First-principles data

## orthorhombic Zr2CrMnCo2 (space group No. 63), (100) biaxial strain, ε = +1.5%
HSE06 results
remark: doubtful: it relaxed to a cell whose proportions differ from the given one's by over 8%
net moment: 1.5 μB/atom

## AlCo2Cu5 (space group C2/m)
PBEsol results
net moment: 0.2 μB/atom

## hexagonal Ti3Co3Ge2Si (space group No. 189), -2% uniaxial deformation along [11-20]
PBEsol results
net moment: 0.0 μB/atom

## cubic NbCu2 (space group No. 227)
r²SCAN+SOC results
remark: doubtful: the run may have ended in a false, metastable or unconverged electronic or spin state
net moment: 0.0 μB/atom

## orthorhombic IrCo3Ni (space group No. 44)
PBEsol results
net moment: 0.0 μB/atom

## tetragonal CsK2RhO2 (space group No. 139), +3% equibiaxial strain in (001), other strain components zero
r2SCAN results
net moment: 0.3 μB/atom

## BeMn3Te4 (space group P-4m2), +1.5% uniaxial strain along [110]
HSE06 results
net moment: 0.0 μB/atom

## CoPSiO (space group Pmc21)
PBEsol results
net moment: 0.4 μB/atom

## Sc5FeTe4 (space group I4/m), at 0.5 GPa
PBEsol results
net moment: 0.0 μB/atom

## PuRu2Si2 (space group Fmmm), +3.6% biaxial strain in the (001) plane, other dimensions held
PBEsol+SOC results
remark: not the ground state
net moment: 0.0 μB/atom

## orthorhombic TiBrI2 (space group No. 40), ε = +3% along [010], all other strain components zero
M06-SX results
net moment: 0.2 μB/atom

## trigonal WVSSe2Te (space group No. 156), using the WMoSSe2Te cell parameters
LDA results
net moment: 0.1 μB/atom

## tetragonal Fe6AlSnC2 (space group No. 139)
r2SCAN results
net moment: 1.2 μB/atom

## TiFePtNi (space group P4mm)
r2SCAN results
net moment: 0.7 μB/atom

## tetragonal LaRuMnSi2 (space group No. 119)
HSE06 results
net moment: 0.6 μB/atom

## rhombohedral MgLa2MnO6 (space group No. 148)
vdW-DF-cx results
net moment: 0.3 μB/atom